{"compound": "Bi at the Σ7 symmetric tilt grain boundary of bcc Mo with boundary plane (321) and tilt axis [-111]", "system": "A = 0.93 nm² per solute", "method": "PBEsol", "remark": "only its sign in r2SCAN was checked against measurements", "ΔW_sep per solute atom (Rice-Wang), as-cleaved solute site, negative for embrittlement [eV]": -1.88}